| Compound | Symmetry | System | Method | Result |
|---|---|---|---|---|
| In6Ga2SbAs7 | Amm2 | - | PBEsol | formation energy -0.19 eV/atom |
| Al2In3P3As2(010) surface | Cm | 6.1 Å thick film | HSE06@PBE | calculated band gap 1.12 eV |